SrV4O9 (P4/n, no. 85), neutral Vac_{O}, O-rich / r²SCAN+U / energy of formation: 4.3 eV